- titanium(III) nitride (TiN) (Fm-3m, no. 225), Pt<sub>i</sub>: PBEsol on r2SCAN geometries (remark: not checked against measurements; it pushes an atom of N off its site) solution energy (against bulk Pt) 11.05 eV
- NH adsorbed on Si-terminated TaSi2(10-12): rev-vdW-DF2 (remark: the surface itself rearranges) net Bader charge on the adsorbate -1.27 e, work function change on adsorption (one adsorbate per 1.53 nm²) -0.16 eV, highest harmonic wavenumber of the adsorbate 3391 cm-1
- antipolar orthorhombic Pbca HfO<sub>2</sub> with cation fractions of 12.5% lanthanum and 6.25% tungsten, zero pressure, one Hf<sub>26</sub>La<sub>4</sub>W<sub>2</sub>O<sub>64</sub> SQS: HSE06 on r2SCAN+rVV10 geometries (remark: not checked against measurements) highest filled level relative to the polar Pca21 phase's (aligned at the anions) 0.09 eV, lowest empty level relative to the polar Pca21 phase's (aligned at the anions) -0.01 eV
- amorphous In-Ga-O with In:Ga = 1:1, O atom (bonded to 2 In and 1 Ga; 3.04 Å from the defect) at interstitial H (charge +1; as a hydroxyl; nearest metals In at 2.7 Å, In at 2.7 Å, In at 2.7 Å, Ga at 3.0 Å and In at 3.3 Å): HSE06 on r2SCAN geometries (remark: such values missed their lab check; a learned potential made the glass) quadrupole coupling C_Q of ¹⁷O 6.11 MHz
- antipolar orthorhombic (Pbca) ZrO<sub>2</sub> doped with 12.5 cat.% Dy, charge-compensated by oxygen vacancies on 3.12% of the O sites, zero pressure, one Zr<sub>28</sub>Dy<sub>4</sub>O<sub>62</sub> SQS: r2SCAN+rVV10 effective coordination number of Dy 6.8, mean bond length of Dy 2.299 Å, effective coordination number of Zr 6.6, mean bond length of Zr 2.142 Å, effective coordination number of O 3.4, mean bond length of O 2.153 Å
- polar Pca2₁ Hf<sub>0.5</sub>Zr<sub>0.5</sub>O<sub>2</sub> containing Ba on 3.12% of cation sites together with compensating O-site vacancies on 1.56% of O sites, (001) thin film under +1% epitaxial strain, equal biaxial, one Zr<sub>16</sub>Hf<sub>15</sub>BaO<sub>63</sub> SQS supercell, single-domain, Cartesian 1 along the longest lattice vector of the polar cell, 3 along +P with fluorite as the zero of polarization: DFT-LDA (remark: not checked against measurements) piezoelectric constant d33,f of a clamped film (along its normal) -5.43 pm/V
- MoO<sub>2</sub>(HCl)(NH)/β-Mo<sub>2</sub>N(001) (mixed Mo/N termination): rev-vdW-DF2 (remark: some starts fell apart, so it may be short-lived) shortest bond from adsorbate Mo to surface Mo 2.65 Å, shortest bond from adsorbate N to surface Mo 2.03 Å, shortest bond from adsorbate O to surface Mo 2.00 Å, Mo-Cl bond length within the adsorbate 2.92 Å, Cl-H bond length within the adsorbate 1.32 Å, Mo-N bond length within the adsorbate 1.93 Å
- titanium monosilicide (TiSi) (Pnma, no. 62), (110) slab, outer planes as cut: Si/Ti/Ti/Si at depths of 0.0/0.4/0.9/1.3 Å, axes: 6.5 × 3.6 × 5.0 Å: RPBE//rev-vdW-DF2 (remark: not checked against measurements) work function 4.19 eV
- amorphous Ga-Zn oxide (Ga:Zn = 2:1), Ga atom (bonded to 4 O at 1.83 to 1.90 Å) (the highest in coupling of 3 such), defect-free, quenched sample 1: r2SCAN with semicore states (remark: such values missed their lab check; a learned potential made the glass) quadrupole coupling C_Q of ⁷¹Ga 10.2 MHz
- copper (Cu) (Fm-3m, no. 225), random distribution of interstitial nitrogen, concentration of 5.8 per 100 host sites: DFT (PBEsol) shortest distance from N to the nearest N 2.69 Å, shortest distance from N to the nearest Cu 1.85 Å, shortest distance from Cu to the nearest Cu 2.40 Å
- wurtzite AlN (P63mc), interstitial H, in its lowest form at each charge: DD-r2SCAN (remark: not checked against measurements) lowest principal value of the elastic dipole (positive if it expands the crystal) (charge +1, Fermi level at the valence band top) 3.4 eV, middle principal value of the elastic dipole (positive if it expands the crystal) (charge +1, Fermi level at the valence band top) 3.4 eV, highest principal value of the elastic dipole (positive if it expands the crystal) (charge +1, Fermi level at the valence band top) 13.6 eV
- Al<sub>3</sub>Lu (Pm-3m, no. 221), Cl<sub>Lu</sub>: r2SCAN meta-GGA relaxation volume (216-site supercell) 3.7 Å³, distance from the defect atom to the nearest Al atom 2.88 Å, Bader charge of the Cl defect atom -1.04 e
- α-cristobalite SiO2(101) with 4.9 single silanols per nm², surface O atom (bonded to Si, and to Hf of the adsorbate; 0.3 Å below the adsorbate-free surface's top heavy atom) beside the adsorbed product of the step O-H* + HfCl4 → O-HfCl3* + HCl, coverage 0.61 per nm²: r2SCAN ΔSCF on r2SCAN+rVV10 geometries (remark: its lab check passed, but had no case like this; the product may have lower forms) core-level O 1s binding energy (from the vacuum level of the adsorbate-free surface, calibrated to one measured line) 537.30 eV, core-level O 1s binding-energy shift (relative to the substrate's own line) -0.67 eV, initial-state part of the O 1s shift (relative to the substrate's own line) -0.02 eV, final-state (screening) part of the O 1s shift (relative to the substrate's own line) -0.65 eV
- gallium mononitride (GaN), nearest-neighbor Va<sub>Ga</sub>–B<sub>Ga</sub> pair, 0 charge state, S = 3/2, symmetry close to C1: PBEsol on HSE06 geometries net spin on all the B atoms -0.01 electrons, net spin on all the Ga atoms 0.02 electrons, net spin on all the N atoms 2.98 electrons
- In(acac)3 adsorbed on bare wurtzite ZnO(10-10), intact molecule, surface coverage 0.54 nm^-2: r2SCAN+rVV10 (remark: not checked against measurements; partly dissociated, with a bond stretched by over 18%) adsorption energy (negative if bound) -4.12 eV
- the reaction AlCpI2* → AlCpI* + I* on Al-terminated Al3Ta(110): RPBE//rev-vdW-DF2 activation barrier from the adsorbed reactant 0.09 eV, energy of the transition state relative to the gas-phase reactant -1.06 eV